First-principles data

## YRh2Si2 in P4/nmm
DFT (r2SCAN) results
average Y Bader charge: 1.79 e
average Rh Bader charge: -1.39 e
average Si Bader charge: 0.49 e

## CsCu2F5 in P21/c
r²SCAN+U results
average Cs Bader charge: 0.93 e
average Cu Bader charge: 1.42 e
average F Bader charge: -0.76 e

## ZrTa14W in Cmmm
DFT (r2SCAN) results
average Zr Bader charge: 0.96 e
average Ta Bader charge: 0.01 e
average W Bader charge: -1.06 e

## Ac5Np2O12 in P1
r²SCAN+U results
average Ac Bader charge: 2.27 e
average Np Bader charge: 2.52 e
average O Bader charge: -1.37 e

## La3Rh2Pt2Ge4 in Immm
DFT (r2SCAN) results
average La Bader charge: 1.63 e
average Rh Bader charge: -0.65 e
average Pt Bader charge: -1.33 e
average Ge Bader charge: -0.24 e

## Sr2Cu2GaAlO7 in Ima2
r²SCAN+U results
average Sr Bader charge: 1.61 e
average Cu Bader charge: 1.11 e
average Ga Bader charge: 1.84 e
average Al Bader charge: 2.56 e
average O Bader charge: -1.41 e

## RuAl14 in P42/mnm
DFT (r2SCAN) results
average Ru Bader charge: -3.94 e
average Al Bader charge: 0.28 e

## Cs2CdCrCl6 in I4/mmm
r²SCAN+U+rVV10 results
average Cs Bader charge: 0.87 e
average Cd Bader charge: 1.22 e
average Cr Bader charge: 1.41 e
average Cl Bader charge: -0.73 e

## KSmGeSe4 in P21
r²SCAN+rVV10 results
average K Bader charge: 0.84 e
average Sm Bader charge: 1.89 e
average Ge Bader charge: 1.01 e
average Se Bader charge: -0.94 e

## Ca3Zn8Ga3 in Immm
DFT (r2SCAN) results
average Ca Bader charge: 1.36 e
average Zn Bader charge: -0.36 e
average Ga Bader charge: -0.39 e

## Tl2TiBr6 in P21/c
r²SCAN+rVV10 results
average Tl Bader charge: 0.74 e
average Ti Bader charge: 1.94 e
average Br Bader charge: -0.57 e

## RbTlMn2Br8 in P-3
r²SCAN+U+rVV10 results
average Rb Bader charge: 0.89 e
average Tl Bader charge: 1.15 e
average Mn Bader charge: 1.30 e
average Br Bader charge: -0.58 e

## AgCN4H4 in P-1
r²SCAN+rVV10 results
average Ag Bader charge: 0.61 e
average C Bader charge: 0.34 e
average N Bader charge: -0.46 e
average H Bader charge: 0.23 e

## YSc2Se4 in Cmcm
DFT (r2SCAN) results
average Y Bader charge: 1.94 e
average Sc Bader charge: 1.72 e
average Se Bader charge: -1.34 e

## MnPd5Au2 in I4/mmm
DFT (r2SCAN) results
average Mn Bader charge: 1.04 e
average Pd Bader charge: -0.08 e
average Au Bader charge: -0.31 e

## K3Ta2BS11 in Cc
r²SCAN+rVV10 results
average K Bader charge: 0.85 e
average Ta Bader charge: 2.10 e
average B Bader charge: 1.72 e
average S Bader charge: -0.77 e

## Ca2ZnIn5 in I4/mmm
DFT (r2SCAN) results
average Ca Bader charge: 1.29 e
average Zn Bader charge: -0.38 e
average In Bader charge: -0.44 e

## Sb3SeS3 in P-1
r²SCAN+rVV10 results
average Sb Bader charge: 1.05 e
average Se Bader charge: -0.63 e
average S Bader charge: -0.84 e

## NaAlF4 (sodium tetrafluoroaluminate) in P21/c
DFT (r2SCAN) results
average Na Bader charge: 0.91 e
average Al Bader charge: 2.64 e
average F Bader charge: -0.89 e

## Cs2SnI4 in I4/mmm
r²SCAN+rVV10 results
average Cs Bader charge: 0.85 e
average Sn Bader charge: 0.95 e
average I Bader charge: -0.66 e

## CsAgPu2S4 in Cmcm
r²SCAN+rVV10 results
average Cs Bader charge: 0.79 e
average Ag Bader charge: 0.29 e
average Pu Bader charge: 1.81 e
average S Bader charge: -1.18 e

## TaNbIn in I4mm
DFT (r2SCAN) results
average Ta Bader charge: 0.17 e
average Nb Bader charge: 0.29 e
average In Bader charge: -0.46 e

## CaLa2CrO6 in P-1
r²SCAN+U results
average Ca Bader charge: 1.53 e
average La Bader charge: 2.13 e
average Cr Bader charge: 2.09 e
average O Bader charge: -1.31 e

## Ta5VMo4 in P4/mmm
DFT (r2SCAN) results
average Ta Bader charge: 0.42 e
average V Bader charge: 0.27 e
average Mo Bader charge: -0.60 e